yttrium aluminum garnet (YAG), carbon incorporated on the oxygen sublattice (C_O) / DFT-r2SCAN / unpaired electron count at charge +6 0.0
silicon carbodiimide nitride (Aea2, no. 41), cobalt incorporated on the silicon sublattice (Co_Si) / DFT-r2SCAN / unpaired electron count at charge 0 5 / unpaired electron count at charge -1 4 / unpaired electron count at charge -2 3 / on-site magnetic moment of Co in the 0 charge state, integrated over the PAW sphere 2.98 Bohr magnetons / on-site magnetic moment of Co in the -1 charge state, integrated over the PAW sphere 2.85 Bohr magnetons / on-site magnetic moment of Co in the -2 charge state, integrated over the PAW sphere 2.52 Bohr magnetons
GaAlSb2 (P-4m2), interstitial Fe, an ordered alloy / r²SCAN+rVV10 (remark: a lower state may be missing) / unpaired electron count at charge +1 3 / unpaired electron count at charge 0 2 / on-site magnetic moment of Fe in the +1 charge state, integrated over the PAW sphere 2.83 Bohr magnetons / on-site magnetic moment of Fe in the 0 charge state, integrated over the PAW sphere 2.35 Bohr magnetons
LiNbO3-type lithium tantalate, cerium incorporated on the lithium sublattice (Ce_Li) / DFT-r2SCAN / unpaired electron count at charge +3 0.0 / unpaired electron count at charge +2 1 / unpaired electron count at charge +1 0.0 / on-site magnetic moment of Ce in the +2 charge state, integrated over the PAW sphere 0.85 Bohr magnetons
Aurivillius-phase strontium bismuth tantalate (Cmc2₁, no. 36), nitrogen incorporated on the oxygen sublattice (N_O), on the 8b site with 1 Ta neighbours at a mean 1.89 Å / DFT-r2SCAN (remark: the spin is unsure) / unpaired electron count at charge +5 0.0 / unpaired electron count at charge +3 2 / unpaired electron count at charge -1 0.0 / on-site magnetic moment of N in the +3 charge state, integrated over the PAW sphere 0.73 Bohr magnetons
Al₇BN₈ (Cm, no. 8), tungsten interstitial (Wᵢ), an ordered alloy / DFT-r2SCAN (remark: the spin is unsure; a lower state may be missing) / unpaired electron count at charge +6 0.0 / unpaired electron count at charge +5 1 / unpaired electron count at charge +4 0.0 / unpaired electron count at charge +2 2 / unpaired electron count at charge +1 1 / unpaired electron count at charge 0 0.0
InAl₃P₄ (P-43m, no. 215), zirconium incorporated on the indium sublattice (Zr_In), an ordered alloy / DFT-r2SCAN / unpaired electron count at charge +1 0.0 / unpaired electron count at charge 0 1
Zn₄SeS₃ (P-43m, no. 215), silicon interstitial (Siᵢ), an ordered alloy / DFT-r2SCAN (remark: the spin is unsure; a lower state may be missing) / unpaired electron count at charge +2 0.0 / unpaired electron count at charge +1 1 / unpaired electron count at charge 0 0.0 / unpaired electron count at charge -1 1 / unpaired electron count at charge -2 0.0 / on-site magnetic moment of Si in the +1 charge state, integrated over the PAW sphere 0.15 Bohr magnetons
PZT 50/50 (R3m, no. 160), rhodium incorporated on the zirconium sublattice (Rh_Zr) / DFT-r2SCAN (remark: the spin is unsure) / unpaired electron count at charge +2 3 / unpaired electron count at charge +1 2 / unpaired electron count at charge 0 1 / unpaired electron count at charge -1 0.0 / unpaired electron count at charge -5 0.0 / on-site magnetic moment of Rh in the +2 charge state, integrated over the PAW sphere 1.27 Bohr magnetons
2H-molybdenum ditelluride (P6₃/mmc, no. 194), iron incorporated on the molybdenum sublattice (Fe_Mo) / r²SCAN+rVV10 / unpaired electron count at charge +1 1 / unpaired electron count at charge 0 2 / unpaired electron count at charge -1 3 / on-site magnetic moment of Fe in the +1 charge state, integrated over the PAW sphere 2.16 Bohr magnetons / on-site magnetic moment of Fe in the 0 charge state, integrated over the PAW sphere 2.19 Bohr magnetons / on-site magnetic moment of Fe in the -1 charge state, integrated over the PAW sphere 2.32 Bohr magnetons
α-arsenic selenide, chromium incorporated on the arsenic sublattice (Cr_As), on the 4e site with 3 Se neighbours at a mean 2.42 Å / r²SCAN+rVV10 / unpaired electron count at charge 0 3 / unpaired electron count at charge -1 4 / on-site magnetic moment of Cr in the 0 charge state, integrated over the PAW sphere 2.88 Bohr magnetons / on-site magnetic moment of Cr in the -1 charge state, integrated over the PAW sphere 3.32 Bohr magnetons
Mg3CdTe4 (P-43m), Au on Cd's site, an ordered alloy / r²SCAN+rVV10 / unpaired electron count at charge 0 1 / unpaired electron count at charge -1 0.0